Relaxed structures from a DFT study of Rh(acac)3 adsorbed on Rh(211) precovered with 11.2 B per nm²

They can include metastable forms and reference structures, such as a clean host or a free molecule. Learned potentials proposed many of the starting structures, and made any amorphous part.

A slab (B20C15H21O6Rh121), relaxed in rev-vdW-DF2 with the first 60 atoms held:
183
Lattice="13.4753 0 0 -2.6951 13.2031 0 0 0 30" pbc="T T F"
Rh 6.738 0 6
Rh -0.27 1.32 6
Rh 6.199 2.641 6
Rh -0.808 3.961 6
Rh 5.66 5.281 6
Rh -1.347 6.601 6
Rh 5.121 7.922 6
Rh -1.887 9.242 6
Rh 4.582 10.562 6
Rh -2.426 11.883 6
Rh 2.156 0.44 6.778
Rh 8.624 1.76 6.778
Rh 1.617 3.081 6.778
Rh 8.085 4.401 6.778
Rh 1.078 5.721 6.778
Rh 7.546 7.042 6.778
Rh 0.539 8.362 6.778
Rh 7.007 9.682 6.778
Rh 0 11.002 6.778
Rh 6.468 12.323 6.778
Rh 11.05 0.88 7.556
Rh 4.043 2.2 7.556
Rh 10.511 3.521 7.556
Rh 3.504 4.841 7.556
Rh 9.972 6.161 7.556
Rh 2.965 7.482 7.556
Rh 9.433 8.802 7.556
Rh 2.426 10.122 7.556
Rh 8.894 11.443 7.556
Rh 1.887 12.763 7.556
Rh 0 0 8.334
Rh 6.468 1.32 8.334
Rh -0.539 2.641 8.334
Rh 5.929 3.961 8.334
Rh -1.078 5.281 8.334
Rh 5.39 6.601 8.334
Rh -1.617 7.922 8.334
Rh 4.851 9.242 8.334
Rh -2.156 10.562 8.334
Rh 4.312 11.883 8.334
Rh 8.894 0.44 9.112
Rh 1.887 1.76 9.112
Rh 8.355 3.081 9.112
Rh 1.347 4.401 9.112
Rh 7.816 5.721 9.112
Rh 0.808 7.042 9.112
Rh 7.277 8.362 9.112
Rh 0.27 9.682 9.112
Rh 6.738 11.002 9.112
Rh -0.269 12.323 9.112
Rh 4.312 0.88 9.89
Rh 10.78 2.2 9.89
Rh 3.773 3.521 9.89
Rh 10.241 4.841 9.89
Rh 3.234 6.161 9.89
Rh 9.702 7.482 9.89
Rh 2.695 8.802 9.89
Rh 9.163 10.122 9.89
Rh 2.156 11.443 9.89
Rh 8.624 12.763 9.89
Rh 13.186 1.317 10.638
Rh 6.163 2.636 10.627
Rh 12.642 3.96 10.636
Rh 5.633 5.287 10.629
Rh 5.106 7.905 10.629
Rh 4.587 10.544 10.61
Rh 11.036 11.88 10.648
Rh 12.1 6.604 10.65
Rh 11.554 9.239 10.664
Rh 4.002 13.186 10.652
Rh 2.135 0.435 11.428
Rh 8.541 1.746 11.393
Rh 1.584 3.069 11.425
Rh 8.026 4.401 11.428
Rh 1.03 5.706 11.388
Rh 7.503 7.028 11.428
Rh 0.48 8.361 11.396
Rh 6.967 9.664 11.418
Rh -0.048 11.003 11.402
Rh 6.407 12.296 11.383
Rh 4.052 2.168 12.201
Rh 3.575 4.781 12.207
Rh 9.867 6.154 12.229
Rh 3.014 7.529 12.238
Rh 2.471 10.152 12.237
Rh 8.807 11.425 12.222
Rh 10.934 0.853 12.273
Rh 10.372 3.521 12.286
Rh 9.304 8.783 12.342
Rh 1.872 12.796 12.269
Rh 6.556 1.302 13.031
Rh 6.046 3.901 13.009
Rh 4.998 9.222 13.031
Rh 4.467 11.876 13.048
Rh 0.08 0.023 13.073
Rh -0.532 2.682 13.053
Rh -1.022 5.318 13.083
Rh 5.572 6.553 13.126
Rh -1.507 7.942 13.129
Rh -2.024 10.558 13.112
B 2.109 5.946 13.173
B 1.315 8.699 13.286
B 0.862 10.944 13.287
B 9.091 1.836 13.365
B 6.973 12.348 13.361
B 8.316 4.391 13.491
B 7.662 7.038 13.537
B 7.343 9.474 13.475
Rh 1.894 1.824 13.717
B 3.838 1.038 13.976
Rh 1.319 4.297 13.981
B 10.975 6.381 14.015
B 10.032 11.636 14.005
B 12.189 1.14 14.098
B 11.555 3.824 14.079
B 10.56 8.97 14.124
Rh -0.225 12.488 14.126
Rh 0.708 6.984 14.253
Rh 3.847 3.409 14.596
B 4.595 7.778 14.552
Rh 0.049 9.632 14.579
B 4.196 10.455 14.558
B 3.845 13.067 14.629
Rh 8.535 0.316 14.706
B 5.135 5.039 14.686
Rh 9.323 7.401 14.748
Rh 10.567 2.2 14.8
Rh 9.852 4.821 14.841
Rh 3.39 6.134 14.801
Rh 2.849 8.881 14.755
Rh 8.975 10.104 14.788
Rh 6.315 10.814 14.799
Rh 2.335 11.572 14.778
Rh 8.461 12.735 14.78
Rh 7.868 2.847 14.878
Rh 6.608 8.169 15.008
B 5.869 3.374 15.064
Rh 7.13 5.403 15.076
Rh 5.302 1.221 15.453
B 1.083 13.11 15.47
C 9.37 5.63 16.843
O 9.409 7.006 16.828
C 7.064 10.368 16.803
C 8.4 11.004 16.752
H 8.333 12.122 16.809
H 10.649 12.386 16.841
O 7.045 8.992 16.922
H -1.789 10.943 16.927
H 11.532 5.394 17.041
C 8.056 4.996 17.083
H 8.128 3.901 17.17
H 5.885 12.13 17.328
H 10.594 3.915 17.446
C 9.621 10.543 17.378
H 4.998 10.577 17.44
C 10.825 11.45 17.388
C 10.604 5.013 17.495
C 5.969 11.066 17.599
H 5.904 3.628 17.764
C 6.976 5.517 17.882
H 4.877 5.071 17.977
O 9.763 9.469 18.055
Rh 8.335 8.069 18.221
C 5.834 4.607 18.254
O 6.913 6.673 18.421
H 11.091 11.668 18.434
H 10.596 5.329 18.553
H 6.228 10.986 18.669
H 5.838 4.479 19.348
O 9.521 7.125 19.532
O 7.38 9.151 19.608
C 9.493 7.369 20.79
C 7.662 9.081 20.856
H 11.51 6.794 21.21
H 10.322 5.501 21.435
C 8.643 8.27 21.447
H 6.981 11.034 21.416
C 10.499 6.577 21.584
H 5.759 9.762 21.56
C 6.823 9.988 21.719
H 8.753 8.346 22.527
H 10.451 6.805 22.654
H 7.063 9.883 22.783

A slab (B20C15H21O6Rh121), relaxed in rev-vdW-DF2 with the first 60 atoms held:
183
Lattice="13.4753 0 0 -2.6951 13.2031 0 0 0 30" pbc="T T F"
Rh 6.738 0 6
Rh -0.27 1.32 6
Rh 6.199 2.641 6
Rh -0.808 3.961 6
Rh 5.66 5.281 6
Rh -1.347 6.601 6
Rh 5.121 7.922 6
Rh -1.887 9.242 6
Rh 4.582 10.562 6
Rh -2.426 11.883 6
Rh 2.156 0.44 6.778
Rh 8.624 1.76 6.778
Rh 1.617 3.081 6.778
Rh 8.085 4.401 6.778
Rh 1.078 5.721 6.778
Rh 7.546 7.042 6.778
Rh 0.539 8.362 6.778
Rh 7.007 9.682 6.778
Rh 0 11.002 6.778
Rh 6.468 12.323 6.778
Rh 11.05 0.88 7.556
Rh 4.043 2.2 7.556
Rh 10.511 3.521 7.556
Rh 3.504 4.841 7.556
Rh 9.972 6.161 7.556
Rh 2.965 7.482 7.556
Rh 9.433 8.802 7.556
Rh 2.426 10.122 7.556
Rh 8.894 11.443 7.556
Rh 1.887 12.763 7.556
Rh 0 0 8.334
Rh 6.468 1.32 8.334
Rh -0.539 2.641 8.334
Rh 5.929 3.961 8.334
Rh -1.078 5.281 8.334
Rh 5.39 6.601 8.334
Rh -1.617 7.922 8.334
Rh 4.851 9.242 8.334
Rh -2.156 10.562 8.334
Rh 4.312 11.883 8.334
Rh 8.894 0.44 9.112
Rh 1.887 1.76 9.112
Rh 8.355 3.081 9.112
Rh 1.347 4.401 9.112
Rh 7.816 5.721 9.112
Rh 0.808 7.042 9.112
Rh 7.277 8.362 9.112
Rh 0.27 9.682 9.112
Rh 6.738 11.002 9.112
Rh -0.269 12.323 9.112
Rh 4.312 0.88 9.89
Rh 10.78 2.2 9.89
Rh 3.773 3.521 9.89
Rh 10.241 4.841 9.89
Rh 3.234 6.161 9.89
Rh 9.702 7.482 9.89
Rh 2.695 8.802 9.89
Rh 9.163 10.122 9.89
Rh 2.156 11.443 9.89
Rh 8.624 12.763 9.89
Rh 13.196 1.32 10.637
Rh 6.158 2.639 10.635
Rh 12.653 3.959 10.644
Rh 5.62 5.283 10.629
Rh 5.133 7.922 10.608
Rh 4.571 10.554 10.608
Rh 3.997 13.192 10.643
Rh 12.1 6.595 10.654
Rh 11.57 9.241 10.658
Rh 11.041 11.885 10.651
Rh 8.524 1.744 11.417
Rh 1.604 3.068 11.45
Rh 8.031 4.398 11.404
Rh 1.032 5.705 11.409
Rh 7.503 7.032 11.423
Rh 0.48 8.342 11.393
Rh 6.969 9.666 11.418
Rh -0.044 10.993 11.409
Rh 6.4 12.303 11.403
Rh 2.132 0.462 11.459
Rh 10.93 0.856 12.237
Rh 4.033 2.219 12.235
Rh 10.393 3.499 12.235
Rh 3.521 4.816 12.24
Rh 9.886 6.146 12.245
Rh 3.029 7.511 12.204
Rh 9.344 8.777 12.233
Rh 2.497 10.096 12.231
Rh 8.793 11.421 12.243
Rh 1.897 12.801 12.28
Rh -0.493 2.645 13.046
Rh 6.032 3.97 13.027
Rh 4.404 11.893 13.039
Rh 0.053 0.009 13.076
Rh 6.491 1.344 13.123
Rh -1.012 5.313 13.111
Rh 5.511 6.611 13.056
Rh -1.511 7.947 13.136
Rh 4.987 9.26 13.068
Rh -2.098 10.571 13.097
B 1.064 11.085 13.244
B 1.938 6.173 13.268
B 1.347 8.358 13.277
B 9.004 1.874 13.394
B 8.378 4.506 13.432
B 6.853 12.317 13.408
B 7.764 7.068 13.468
B 7.244 9.706 13.461
B 3.869 0.914 13.836
Rh 1.339 4.343 13.878
B 12.109 1.087 14.033
Rh 1.926 1.832 14.043
B 11.581 3.753 14.042
Rh -0.281 12.391 13.99
B 11.048 6.408 14.095
B 10.492 9 14.073
B 9.979 11.645 14.083
Rh 0.135 9.669 14.325
Rh 0.593 6.956 14.545
B 5.19 5.124 14.568
B 4.681 7.815 14.615
B 4.11 10.489 14.582
B 3.792 12.99 14.617
B 5.854 2.779 14.718
Rh 9.372 7.413 14.748
Rh 2.842 8.811 14.723
Rh 8.851 10.044 14.742
Rh 8.467 0.349 14.752
Rh 10.54 2.157 14.785
Rh 7.904 2.978 14.819
Rh 3.916 3.48 14.811
Rh 9.955 4.792 14.753
Rh 3.405 6.179 14.774
Rh 6.198 10.901 14.835
Rh 8.365 12.693 14.779
Rh 7.252 5.579 14.86
Rh 6.722 8.236 14.885
Rh 2.352 11.487 15.103
B 2.997 0.524 15.387
Rh 5.143 1.015 15.503
C 1.712 2.111 16.183
H -0.219 3.041 16.305
H 13.212 1.262 16.422
H 2.001 4.223 16.424
C 2.568 3.281 16.537
O 2.357 0.845 16.611
C 0.298 2.161 16.711
H 0.356 8.784 17.147
H -1.168 9.722 17.096
H 2.382 9.943 17.267
C 1.893 10.924 17.251
C 2.773 12.055 17.293
H 4.851 12.656 17.259
H 3.616 5.525 17.378
H 4.6 10.89 17.413
O 5.027 0.12 17.483
C -0.224 9.572 17.645
C 3.472 3.373 17.661
C 0.529 10.872 17.708
C 4.213 11.877 17.703
H 0.322 2.227 17.811
C 3.993 4.737 18.048
H 5.091 4.743 18.009
O -0.097 11.821 18.279
Rh 3.269 0.51 18.403
O 3.859 2.446 18.454
H -0.491 9.261 18.668
H 4.26 11.982 18.802
H 3.691 4.945 19.087
O 1.552 0.962 19.322
O 4.282 0.115 20.078
H 12.781 0.531 20.607
C 1.415 0.883 20.594
H -0.24 2.234 20.752
C 0.027 1.217 21.075
C 3.737 0.176 21.237
C 2.408 0.525 21.52
H -0.06 1.148 22.165
H 2.301 11.974 22.247
H 5.572 0.444 22.306
C 1.977 13.019 22.363
H 2.115 0.517 22.568
H 1.506 13.142 23.345

A slab (B20C15H21O6Rh121), relaxed in rev-vdW-DF2 with the first 60 atoms held:
183
Lattice="13.4753 0 0 -2.6951 13.2031 0 0 0 30" pbc="T T F"
Rh 6.738 0 6
Rh -0.27 1.32 6
Rh 6.199 2.641 6
Rh -0.808 3.961 6
Rh 5.66 5.281 6
Rh -1.347 6.601 6
Rh 5.121 7.922 6
Rh -1.887 9.242 6
Rh 4.582 10.562 6
Rh -2.426 11.883 6
Rh 2.156 0.44 6.778
Rh 8.624 1.76 6.778
Rh 1.617 3.081 6.778
Rh 8.085 4.401 6.778
Rh 1.078 5.721 6.778
Rh 7.546 7.042 6.778
Rh 0.539 8.362 6.778
Rh 7.007 9.682 6.778
Rh 0 11.002 6.778
Rh 6.468 12.323 6.778
Rh 11.05 0.88 7.556
Rh 4.043 2.2 7.556
Rh 10.511 3.521 7.556
Rh 3.504 4.841 7.556
Rh 9.972 6.161 7.556
Rh 2.965 7.482 7.556
Rh 9.433 8.802 7.556
Rh 2.426 10.122 7.556
Rh 8.894 11.443 7.556
Rh 1.887 12.763 7.556
Rh 0 0 8.334
Rh 6.468 1.32 8.334
Rh -0.539 2.641 8.334
Rh 5.929 3.961 8.334
Rh -1.078 5.281 8.334
Rh 5.39 6.601 8.334
Rh -1.617 7.922 8.334
Rh 4.851 9.242 8.334
Rh -2.156 10.562 8.334
Rh 4.312 11.883 8.334
Rh 8.894 0.44 9.112
Rh 1.887 1.76 9.112
Rh 8.355 3.081 9.112
Rh 1.347 4.401 9.112
Rh 7.816 5.721 9.112
Rh 0.808 7.042 9.112
Rh 7.277 8.362 9.112
Rh 0.27 9.682 9.112
Rh 6.738 11.002 9.112
Rh -0.269 12.323 9.112
Rh 4.312 0.88 9.89
Rh 10.78 2.2 9.89
Rh 3.773 3.521 9.89
Rh 10.241 4.841 9.89
Rh 3.234 6.161 9.89
Rh 9.702 7.482 9.89
Rh 2.695 8.802 9.89
Rh 9.163 10.122 9.89
Rh 2.156 11.443 9.89
Rh 8.624 12.763 9.89
Rh 13.187 1.313 10.64
Rh 6.166 2.631 10.637
Rh 12.646 3.96 10.633
Rh 5.631 5.282 10.628
Rh 12.104 6.608 10.649
Rh 5.106 7.912 10.638
Rh 4.588 10.553 10.621
Rh 11.558 9.243 10.663
Rh 11.034 11.878 10.652
Rh 4.003 13.187 10.662
Rh 2.125 0.433 11.433
Rh 8.559 1.752 11.416
Rh 1.583 3.069 11.425
Rh 8.03 4.398 11.446
Rh 1.032 5.709 11.383
Rh 7.499 7.03 11.423
Rh 0.477 8.363 11.399
Rh 6.972 9.666 11.435
Rh -0.043 11.005 11.399
Rh 6.426 12.306 11.396
Rh 10.942 0.862 12.208
Rh 4.044 2.168 12.202
Rh 10.392 3.528 12.24
Rh 3.564 4.783 12.205
Rh 9.875 6.154 12.2
Rh 3.009 7.541 12.238
Rh 2.468 10.156 12.239
Rh 8.795 11.402 12.244
Rh 9.322 8.789 12.278
Rh 1.87 12.797 12.274
Rh -0.541 2.678 13.05
Rh 6.031 3.906 13.025
Rh 6.562 1.314 13.059
Rh -1.017 5.314 13.07
Rh 5.535 6.553 13.094
Rh -1.524 7.951 13.137
Rh 5.01 9.261 13.061
Rh -2.037 10.572 13.114
Rh 4.489 11.884 13.076
Rh -2.643 13.202 13.087
B 2.099 5.959 13.172
B 1.265 8.73 13.29
B 0.839 10.907 13.293
B 8.857 1.772 13.439
B 6.73 12.368 13.428
B 8.22 4.401 13.524
B 7.622 7.036 13.514
B 7.27 9.604 13.53
Rh 1.878 1.818 13.716
B 3.827 1.028 13.964
B 12.117 1.122 14.021
B 11.523 3.821 14.047
Rh 1.311 4.3 13.971
B 10.983 6.358 13.989
B 9.967 11.586 14.023
B 10.493 9.014 14.057
Rh -0.244 12.48 14.109
Rh 0.692 6.991 14.252
B 4.567 7.788 14.524
Rh 3.822 3.411 14.598
Rh 0.016 9.635 14.613
B 4.166 10.473 14.636
B 3.776 13.048 14.639
Rh 10.482 2.186 14.696
B 5.108 5.049 14.684
Rh 9.314 7.394 14.66
Rh 2.813 8.881 14.74
Rh 8.34 12.728 14.672
Rh 9.822 4.817 14.803
Rh 3.371 6.145 14.803
Rh 2.3 11.559 14.775
Rh 8.434 0.328 14.895
Rh 8.888 10.062 14.895
Rh 7.811 2.88 14.96
Rh 6.584 8.162 14.967
Rh 6.195 10.843 14.989
B 5.819 3.388 15.107
Rh 7.095 5.443 15.083
Rh 5.263 1.225 15.468
B 1.048 13.11 15.463
O 9.453 7.029 16.711
C 9.405 5.644 16.777
H 8.814 13.1 16.831
C 8.541 10.916 16.927
C 7.066 10.946 17.033
H 10.331 12.129 16.995
H 8.081 3.971 17.114
C 8.061 5.077 17.071
H 11.549 5.434 17.104
O 6.717 8.547 17.052
C 6.222 9.805 17.134
O 9.275 9.822 17.175
H 4.184 9.144 17.329
C 9.274 12.192 17.283
H 6.661 11.885 17.427
H 10.594 3.971 17.52
C 10.602 5.07 17.527
H 4.422 10.877 17.69
C 4.869 9.878 17.782
H 5.995 3.785 18.066
C 7.224 5.571 18.137
Rh 8.461 8.187 18.06
H 5.113 5.315 18.297
H 9.215 12.331 18.38
C 6.029 4.762 18.562
H 10.542 5.426 18.573
O 7.432 6.626 18.824
H 4.995 9.619 18.848
O 10.156 7.886 19.083
O 7.63 9.374 19.455
H 6.039 4.641 19.654
H -0.903 8.747 19.875
C 10.459 8.578 20.116
C 8.302 9.819 20.455
C -1.614 8.344 20.613
H -1.422 7.266 20.691
H 7.165 11.616 20.712
C 9.627 9.498 20.779
C 7.528 10.776 21.324
H -1.434 8.823 21.582
H 10.048 9.992 21.653
H 6.641 10.266 21.728
H 8.131 11.164 22.152

A slab (B20C15H21O6Rh121), relaxed in rev-vdW-DF2 with the first 60 atoms held:
183
Lattice="13.4753 0 0 -2.6951 13.2031 0 0 0 30" pbc="T T F"
Rh 6.738 0 6
Rh -0.27 1.32 6
Rh 6.199 2.641 6
Rh -0.808 3.961 6
Rh 5.66 5.281 6
Rh -1.347 6.601 6
Rh 5.121 7.922 6
Rh -1.887 9.242 6
Rh 4.582 10.562 6
Rh -2.426 11.883 6
Rh 2.156 0.44 6.778
Rh 8.624 1.76 6.778
Rh 1.617 3.081 6.778
Rh 8.085 4.401 6.778
Rh 1.078 5.721 6.778
Rh 7.546 7.042 6.778
Rh 0.539 8.362 6.778
Rh 7.007 9.682 6.778
Rh 0 11.002 6.778
Rh 6.468 12.323 6.778
Rh 11.05 0.88 7.556
Rh 4.043 2.2 7.556
Rh 10.511 3.521 7.556
Rh 3.504 4.841 7.556
Rh 9.972 6.161 7.556
Rh 2.965 7.482 7.556
Rh 9.433 8.802 7.556
Rh 2.426 10.122 7.556
Rh 8.894 11.443 7.556
Rh 1.887 12.763 7.556
Rh 0 0 8.334
Rh 6.468 1.32 8.334
Rh -0.539 2.641 8.334
Rh 5.929 3.961 8.334
Rh -1.078 5.281 8.334
Rh 5.39 6.601 8.334
Rh -1.617 7.922 8.334
Rh 4.851 9.242 8.334
Rh -2.156 10.562 8.334
Rh 4.312 11.883 8.334
Rh 8.894 0.44 9.112
Rh 1.887 1.76 9.112
Rh 8.355 3.081 9.112
Rh 1.347 4.401 9.112
Rh 7.816 5.721 9.112
Rh 0.808 7.042 9.112
Rh 7.277 8.362 9.112
Rh 0.27 9.682 9.112
Rh 6.738 11.002 9.112
Rh -0.269 12.323 9.112
Rh 4.312 0.88 9.89
Rh 10.78 2.2 9.89
Rh 3.773 3.521 9.89
Rh 10.241 4.841 9.89
Rh 3.234 6.161 9.89
Rh 9.702 7.482 9.89
Rh 2.695 8.802 9.89
Rh 9.163 10.122 9.89
Rh 2.156 11.443 9.89
Rh 8.624 12.763 9.89
Rh 13.191 1.319 10.642
Rh 6.176 2.632 10.623
Rh 12.651 3.959 10.643
Rh 5.628 5.285 10.628
Rh 5.118 7.923 10.616
Rh 4.578 10.564 10.624
Rh 11.032 11.878 10.647
Rh 4.026 13.198 10.624
Rh 12.103 6.593 10.66
Rh 11.561 9.229 10.66
Rh 2.111 0.452 11.446
Rh 8.556 1.743 11.431
Rh 8.041 4.395 11.396
Rh 1.023 5.699 11.416
Rh 7.503 7.033 11.409
Rh 0.47 8.34 11.395
Rh 6.968 9.671 11.426
Rh -0.068 10.976 11.385
Rh 6.417 12.305 11.436
Rh 1.593 3.076 11.462
Rh 10.938 0.854 12.223
Rh 4.083 2.298 12.222
Rh 10.406 3.498 12.222
Rh 3.504 4.837 12.235
Rh 9.886 6.141 12.245
Rh 2.992 7.503 12.23
Rh 9.348 8.776 12.241
Rh 2.467 10.082 12.233
Rh 8.801 11.418 12.227
Rh 1.95 12.736 12.231
Rh -0.504 2.633 13.047
Rh 6.047 3.991 13.022
Rh 5.52 6.636 13.043
Rh 6.532 1.336 13.088
Rh -0.985 5.284 13.127
Rh 4.976 9.27 13.064
Rh -2.093 10.563 13.113
Rh 4.406 11.896 13.096
Rh -2.67 13.194 13.09
B 3.296 0.713 13.239
Rh -1.505 7.93 13.153
B 0.914 10.98 13.214
B 1.914 6.06 13.264
B 1.292 8.433 13.294
B 8.392 4.471 13.421
B 7.816 7.123 13.443
B 8.857 1.728 13.465
B 7.223 9.743 13.471
B 6.63 12.37 13.488
B 12.073 1.084 14.05
Rh 1.788 1.77 14.028
B 11.547 3.712 14.023
Rh 1.331 4.262 14.1
B 11.06 6.376 14.088
B 10.511 9.008 14.091
B 9.935 11.646 14.075
Rh -0.366 12.306 14.13
Rh 0.612 6.949 14.527
Rh 0.07 9.613 14.48
B 5.814 2.589 14.592
B 5.257 5.198 14.566
B 4.679 7.85 14.604
B 4.125 10.46 14.631
B 3.507 13.114 14.597
Rh 10.45 2.119 14.742
Rh 3.956 3.582 14.732
Rh 3.414 6.213 14.742
Rh 2.825 8.836 14.735
Rh 8.843 10.046 14.742
Rh 8.272 12.683 14.726
Rh 7.832 2.983 14.824
Rh 9.953 4.775 14.755
Rh 7.299 5.612 14.822
Rh 9.409 7.415 14.755
Rh 2.219 11.459 14.835
Rh 8.285 0.322 14.904
Rh 6.732 8.24 14.871
Rh 6.166 10.877 14.906
Rh 4.406 0.926 15.046
B 0.649 12.379 15.873
O 1.238 2.148 16.098
C 1.347 3.539 16.146
H -0.78 3.927 16.258
C 2.693 4.029 16.495
H 0.037 9.696 16.626
H 0.235 5.315 16.733
C 3.865 3.247 16.844
C 0.141 4.216 16.779
H 2.719 5.074 16.839
O 3.823 1.884 17.047
O -0.167 12.467 17.063
H 8.657 12.475 17.347
H 5.933 3.42 17.43
H 5.043 4.966 17.455
C -0.809 11.401 17.64
C 4.964 3.889 17.659
C -0.063 10.13 17.665
Rh 2.074 1.213 17.792
H 0.056 3.906 17.832
H 0.975 10.29 17.993
C -2.094 11.516 18.1
O 0.209 0.666 18.343
H -0.567 9.39 18.297
C 10.56 12.677 18.266
H 10.918 10.572 18.392
C 9.079 12.499 18.378
H 4.754 3.729 18.732
O 1.782 2.901 18.787
H 8.808 11.546 18.85
H 11.318 0.143 18.903
O 2.953 0.293 19.366
H 2.382 5.224 19.844
C 2.186 3.098 19.992
H 0.799 4.675 20.413
C 3.206 0.872 20.477
C 1.879 4.487 20.489
C 2.858 2.19 20.815
H 2.277 13.034 21.074
C 3.958 0.016 21.462
H 2.204 4.632 21.525
H 0.768 12.242 21.556
H 3.137 2.539 21.807
H 4.033 0.489 22.447

A slab (B20Rh120), relaxed in rev-vdW-DF2 with the first 60 atoms held:
140
Lattice="13.4753 0 0 -2.6951 13.2031 0 0 0 30" pbc="T T F"
Rh 6.738 0 6
Rh -0.27 1.32 6
Rh 6.199 2.641 6
Rh -0.808 3.961 6
Rh 5.66 5.281 6
Rh -1.347 6.601 6
Rh 5.121 7.922 6
Rh -1.887 9.242 6
Rh 4.582 10.562 6
Rh -2.426 11.883 6
Rh 2.156 0.44 6.778
Rh 8.624 1.76 6.778
Rh 1.617 3.081 6.778
Rh 8.085 4.401 6.778
Rh 1.078 5.721 6.778
Rh 7.546 7.042 6.778
Rh 0.539 8.362 6.778
Rh 7.007 9.682 6.778
Rh 0 11.002 6.778
Rh 6.468 12.323 6.778
Rh 11.05 0.88 7.556
Rh 4.043 2.2 7.556
Rh 10.511 3.521 7.556
Rh 3.504 4.841 7.556
Rh 9.972 6.161 7.556
Rh 2.965 7.482 7.556
Rh 9.433 8.802 7.556
Rh 2.426 10.122 7.556
Rh 8.894 11.443 7.556
Rh 1.887 12.763 7.556
Rh 0 0 8.334
Rh 6.468 1.32 8.334
Rh -0.539 2.641 8.334
Rh 5.929 3.961 8.334
Rh -1.078 5.281 8.334
Rh 5.39 6.601 8.334
Rh -1.617 7.922 8.334
Rh 4.851 9.242 8.334
Rh -2.156 10.562 8.334
Rh 4.312 11.883 8.334
Rh 8.894 0.44 9.112
Rh 1.887 1.76 9.112
Rh 8.355 3.081 9.112
Rh 1.347 4.401 9.112
Rh 7.816 5.721 9.112
Rh 0.808 7.042 9.112
Rh 7.277 8.362 9.112
Rh 0.27 9.682 9.112
Rh 6.738 11.002 9.112
Rh -0.269 12.323 9.112
Rh 4.312 0.88 9.89
Rh 10.78 2.2 9.89
Rh 3.773 3.521 9.89
Rh 10.241 4.841 9.89
Rh 3.234 6.161 9.89
Rh 9.702 7.482 9.89
Rh 2.695 8.802 9.89
Rh 9.163 10.122 9.89
Rh 2.156 11.443 9.89
Rh 8.624 12.763 9.89
Rh 13.192 1.315 10.638
Rh 6.167 2.632 10.64
Rh 12.649 3.957 10.643
Rh 5.631 5.283 10.624
Rh 5.106 7.915 10.624
Rh 4.585 10.56 10.612
Rh 12.106 6.603 10.654
Rh 11.56 9.24 10.663
Rh 11.038 11.881 10.651
Rh 4.007 13.189 10.65
Rh 2.132 0.449 11.44
Rh 8.54 1.74 11.441
Rh 1.592 3.075 11.428
Rh 8.03 4.391 11.415
Rh 1.025 5.707 11.403
Rh 7.498 7.033 11.425
Rh 0.477 8.359 11.401
Rh 6.967 9.67 11.425
Rh -0.064 10.996 11.408
Rh 6.423 12.307 11.416
Rh 10.947 0.859 12.221
Rh 4.049 2.203 12.209
Rh 10.402 3.499 12.222
Rh 3.567 4.784 12.216
Rh 9.883 6.146 12.23
Rh 3.007 7.538 12.227
Rh 9.35 8.78 12.229
Rh 2.463 10.132 12.229
Rh 8.81 11.419 12.225
Rh 1.89 12.76 12.26
Rh 6.047 3.948 13.046
Rh 0.056 -0.001 13.072
Rh -0.505 2.64 13.055
Rh -1.021 5.3 13.098
Rh 5.502 6.599 13.06
Rh -1.509 7.955 13.144
Rh 4.975 9.261 13.062
Rh -2.06 10.575 13.145
Rh 4.441 11.912 13.053
Rh 6.519 1.327 13.16
B 2.12 5.974 13.197
B 1.261 8.708 13.302
B 0.853 10.913 13.287
B 8.874 1.786 13.456
B 8.342 4.466 13.451
B 7.744 7.069 13.471
B 7.221 9.7 13.472
B 6.718 12.34 13.457
B 3.884 0.803 13.743
Rh 1.923 1.803 13.842
B 12.115 1.075 14.044
Rh 1.335 4.297 13.951
B 11.574 3.746 14.052
B 11.036 6.402 14.068
B 10.492 9.007 14.073
B 9.958 11.641 14.059
Rh -0.281 12.427 14.14
Rh 0.707 6.979 14.278
B 5.203 5.109 14.61
B 4.646 7.806 14.585
Rh 0.041 9.657 14.618
B 4.129 10.469 14.595
Rh 10.504 2.138 14.734
Rh 3.909 3.472 14.656
Rh 9.94 4.784 14.73
Rh 9.368 7.41 14.728
Rh 8.838 10.045 14.727
Rh 8.318 12.688 14.729
B 3.724 12.995 14.685
B 5.843 2.774 14.787
Rh 3.42 6.152 14.819
Rh 2.832 8.828 14.756
Rh 2.319 11.476 14.771
Rh 8.404 0.33 14.888
Rh 7.883 2.977 14.884
Rh 7.247 5.582 14.874
Rh 6.7 8.227 14.884
Rh 6.179 10.88 14.88
B 2.946 0.864 15.297
Rh 4.965 1.044 15.483
